DFT (PBE) gives ZnMgB4C4 [P2/m, monoclinic] a D_calc of 3.203 g cm⁻³, a mean nearest-neighbour distance of 1.729 Å, an a-axis length of 4.669 Å, a b-axis lattice constant of 2.761 Å, a cell parameter along the c axis of 7.279 Å and a conventional-cell β of 90.66 degrees.
PBE0@PBE predicts that ZrSrBaGeO6 [F-43m, cubic] has a computed energy gap of 6.75 eV.
AM05 predicts that AlIn2P2As [P3m1, trigonal] ((0001) biaxial strain, ε = +1.5%) has a directionally averaged hole effective mass (harmonic mean) of 0.156 m_e.
hybrid DFT (HSE06) predicts that W2CaBaO8 [I-4, tetragonal] (at p = 15 GPa) has a computed energy gap of 5.52 eV.
optB88-vdW gives PdPtNi6 [P4/mmm] a volume of 12.1 A^3/atom.
DFT (r2SCAN) gives Ni2OS [P-6m2, hexagonal] (at p = 10 GPa) (remark: doubtful) an average Fermi velocity of 2.634 10⁵ m/s.
DFT (r2SCAN) gives Ti2ZrBa3O9 [Pmm2, orthorhombic] ((001) biaxial strain, ε = +2.4%) a conduction-band effective mass of 0.86 m_e.
PBE+U gives MnCuF4 [Cmmm, orthorhombic] a net magnetic moment μ of 0.67 μB per atom.
PBE+D3(BJ) predicts that 1T-HfSe2 [P-3m1, trigonal] ((0001) biaxial strain, ε = +1.5%) has a volume of 24.8 A^3/atom.
MACE-MPA-0 (machine-learned potential) predicts that AgNi4Er [F-43m, cubic] (remark: without LO-TO splitting) has a highest-frequency Γ mode without LO–TO splitting of 277 cm^-1.
DFT (PBEsol) gives Y2C3 [I-43d, cubic] (uniaxial strain ε = -1.5% along [111]) a volume of 13.5 A^3/atom.
MACE-MPA-0 (machine-learned potential) predicts that ordered Sn0.2Ge0.8 [R3m, rhombohedral] ((010) biaxial strain, ε = +2.4%) has a strain energy of 10.03 meV/atom and a mean biaxial stress (tension positive) of 2.515 GPa.